First-principles data

amorphous InGaZnO4, Zn atom (bonded to 4 O; 3.61 Å from the defect) at an O vacancy holding two H (charge 0; as two H on metals; the missing O was bonded to 2 Ga and 1 Zn; nearest metals Ga at 1.9 Å, Zn at 2.1 Å, Ga at 2.5 Å, Ga at 3.1 Å and Zn at 3.4 Å) by LAK on r2SCAN geometries (remark: such values missed their lab check; a learned potential made the glass) => zinc-67 quadrupolar coupling C_Q 32.2 MHz